{"formula": "ordered Ge1.5Si1.5N4", "sg": "No. 6", "case": "-2% strain applied along the [001] axis", "xc": "DFT (PBEsol)", "longest N–neighbour distance in the first coordination sphere [angstrom]": 1.846, "average lateral strain [%]": 0.584}
{"formula": "Ta5NbN3", "sg": "No. 8", "case": "+2% (001) biaxial strain", "xc": "DFT (r2SCAN)", "longest N–neighbour distance in the first coordination sphere [angstrom]": 2.198, "ε_⊥ (normal to the (001) plane) [%]": -1.554}
{"formula": "YSc3InN5", "sg": "Cm", "case": "+2% biaxial strain in the (010) plane", "xc": "DFT (PBEsol)", "longest N–neighbour distance in the first coordination sphere [angstrom]": 2.515, "ε_⊥ (normal to the (010) plane) [%]": -0.938}
{"formula": "TaNb4CN4", "sg": "No. 38", "case": "under an applied pressure of 12 GPa", "xc": "DFT (r2SCAN)", "longest N–neighbour distance in the first coordination sphere [angstrom]": 2.244, "relative volume variation [%]": -3.403}
{"formula": "Ga5Al3N8", "sg": "Cm", "case": "-2.4% biaxial strain in the (001) plane", "xc": "DFT (PBE)", "longest N–neighbour distance in the first coordination sphere [angstrom]": 1.974, "ε_⊥ (normal to the (001) plane) [%]": 1.111}
{"formula": "HfMoN2", "sg": "No. 58", "case": "-1% strain applied along the [010] axis", "xc": "DFT (PBEsol)", "longest N–neighbour distance in the first coordination sphere [angstrom]": 2.222, "average lateral strain [%]": 0.290}
{"formula": "β-NaFeO2-type ZnGeN2", "case": "+1.2% (010) biaxial strain", "xc": "DFT (PBE)", "longest N–neighbour distance in the first coordination sphere [angstrom]": 2.086, "ε_⊥ (normal to the (010) plane) [%]": -0.748}
{"formula": "B2NAs", "sg": "No. 12", "case": "-3% (001) biaxial strain", "xc": "rVV10", "longest N–neighbour distance in the first coordination sphere [angstrom]": 1.511, "ε_⊥ (normal to the (001) plane) [%]": 0.655}
{"formula": "ordered Sc1.5Al1.5YN4", "sg": "No. 8", "case": "-2.4% (010) biaxial strain", "xc": "DFT (r2SCAN)", "longest N–neighbour distance in the first coordination sphere [angstrom]": 2.346, "ε_⊥ (normal to the (010) plane) [%]": 1.834}
{"formula": "Ga2Al3NP4", "sg": "No. 8", "case": "-1% (100) biaxial strain", "xc": "DFT (PBEsol)", "longest N–neighbour distance in the first coordination sphere [angstrom]": 2.043, "ε_⊥ (normal to the (100) plane) [%]": 0.720}
{"formula": "InGa5N6", "sg": "No. 8", "case": "+1% strain applied along the [001] axis", "xc": "DFT (r2SCAN)", "longest N–neighbour distance in the first coordination sphere [angstrom]": 2.155, "average lateral strain [%]": -0.204}
{"formula": "ordered Sc0.875In0.125N", "sg": "No. 10", "case": "-1.2% strain applied along the [001] axis", "xc": "DFT (PBE)", "longest N–neighbour distance in the first coordination sphere [angstrom]": 2.349, "average lateral strain [%]": 0.233}
{"formula": "Ta2NbCN2", "sg": "No. 6", "case": "+0.75% strain applied along the [010] axis", "xc": "DFT (r2SCAN)", "longest N–neighbour distance in the first coordination sphere [angstrom]": 2.206, "average lateral strain [%]": -0.136}
{"formula": "Zr3CN2", "sg": "No. 71", "case": "-1% strain applied along the [001] axis", "xc": "DFT (PBEsol)", "longest N–neighbour distance in the first coordination sphere [angstrom]": 2.303, "average lateral strain [%]": 0.230}
{"formula": "GeSiN2O", "sg": "No. 8", "case": "-1% (001) biaxial strain", "xc": "DFT (PBE)", "longest N–neighbour distance in the first coordination sphere [angstrom]": 1.856, "ε_⊥ (normal to the (001) plane) [%]": 0.569}
{"formula": "Sc2InN3", "sg": "No. 71", "case": "-2.4% (001) biaxial strain", "xc": "DFT (PBEsol)", "longest N–neighbour distance in the first coordination sphere [angstrom]": 2.326, "ε_⊥ (normal to the (001) plane) [%]": 1.531}
{"formula": "Sc5InN6", "sg": "No. 10", "case": "-2% strain applied along the [010] axis", "xc": "DFT (PBE)", "longest N–neighbour distance in the first coordination sphere [angstrom]": 2.362, "average lateral strain [%]": 0.413}
{"formula": "ordered Ga1.5Al0.5NAs", "sg": "No. 35", "case": "-1% (001) biaxial strain", "xc": "DFT (PBEsol)", "longest N–neighbour distance in the first coordination sphere [angstrom]": 2.059, "ε_⊥ (normal to the (001) plane) [%]": 1.198}
{"formula": "ordered SnGe0.5Si1.5N4", "sg": "No. 6", "case": "-1.2% strain applied along the [001] axis", "xc": "DFT (r2SCAN)", "longest N–neighbour distance in the first coordination sphere [angstrom]": 2.030}
{"formula": "Ga3AlB2N6", "sg": "Cm", "case": "at 8 GPa", "xc": "DFT (PBEsol)", "longest N–neighbour distance in the first coordination sphere [angstrom]": 2.024, "relative volume variation [%]": -3.306}
{"formula": "Ti2CN", "sg": "No. 59", "case": "+0.8% strain applied along the [100] axis", "xc": "DFT (PBEsol)", "longest N–neighbour distance in the first coordination sphere [angstrom]": 2.147, "average lateral strain [%]": -0.165}
{"formula": "Ti3Nb2N5", "sg": "No. 71", "case": "+2% (001) biaxial strain", "xc": "DFT (r2SCAN)", "longest N–neighbour distance in the first coordination sphere [angstrom]": 2.215, "ε_⊥ (normal to the (001) plane) [%]": -1.560}
{"formula": "Zr3N2O3", "sg": "Cmc21", "case": "-2.25% biaxial strain in the (001) plane", "xc": "DFT (r2SCAN)", "longest N–neighbour distance in the first coordination sphere [angstrom]": 2.221, "ε_⊥ (normal to the (001) plane) [%]": 1.840}
{"formula": "Ga7AlN8", "sg": "Cm", "case": "-0.5% uniaxial strain along [010]", "xc": "DFT (PBE)", "longest N–neighbour distance in the first coordination sphere [angstrom]": 1.980, "average lateral strain [%]": 0.115}
{"formula": "GeSi5N8", "sg": "Pm", "case": "-3% biaxial strain in the (001) plane", "xc": "DFT (PBEsol)", "longest N–neighbour distance in the first coordination sphere [angstrom]": 1.818, "ε_⊥ (normal to the (001) plane) [%]": 2.221}
{"formula": "In5AlN6", "sg": "No. 8", "case": "under an applied pressure of 5 GPa", "xc": "DFT (PBEsol)", "longest N–neighbour distance in the first coordination sphere [angstrom]": 2.189, "relative volume variation [%]": -3.175}
{"formula": "ordered Hf0.75Zr0.25N", "sg": "No. 65", "case": "under an applied pressure of 6 GPa", "xc": "DFT (PBE)", "longest N–neighbour distance in the first coordination sphere [angstrom]": 2.291, "relative volume variation [%]": -2.147}
{"formula": "Hf2Zr2NbC3N2", "sg": "No. 44", "xc": "DFT (r2SCAN)", "longest N–neighbour distance in the first coordination sphere [angstrom]": 2.346}
{"formula": "ordered YSc0.5In1.5N3", "sg": "No. 5", "case": "+0.8% strain applied along the [001] axis", "xc": "DFT (r2SCAN)", "longest N–neighbour distance in the first coordination sphere [angstrom]": 2.473, "average lateral strain [%]": -0.179}
{"formula": "Ti8Al4CN3", "sg": "No. 10", "case": "+1% (001) biaxial strain", "xc": "DFT (PBE)", "longest N–neighbour distance in the first coordination sphere [angstrom]": 2.101, "ε_⊥ (normal to the (001) plane) [%]": -0.575}
{"formula": "Mg3Al2N4", "sg": "C2/c", "case": "-2.25% biaxial strain in the (010) plane", "xc": "DFT (PBEsol)", "longest N–neighbour distance in the first coordination sphere [angstrom]": 2.320, "ε_⊥ (normal to the (010) plane) [%]": 2.188}
{"formula": "γ-TaNO", "case": "-0.8% strain applied along the [001] axis", "xc": "DFT (PBEsol)", "longest N–neighbour distance in the first coordination sphere [angstrom]": 2.187, "average lateral strain [%]": 0.259}